Computed values

| formula | theory | ΔE of the hop [eV] | migration barrier height ΔEm [eV] |
|---|---|---|---|
| O hopping along Si⁰-Si²⁺-O at a Si(001)/SiO2 interface, model B (entry 33: Si-Si 2.37 Å, Si-O-Si 143°) at +5.6% strain | PET-MAD (a learned potential) | 5.12 | 5.12 |
| B hopping along Si³⁺-O-Si⁴⁺ at a thick rough Si(001)/SiO2 interface, model C (across 12: Si-O-Si 135°) with charge +1 | PET-MAD (a learned potential) | -0.964 | 1.37 |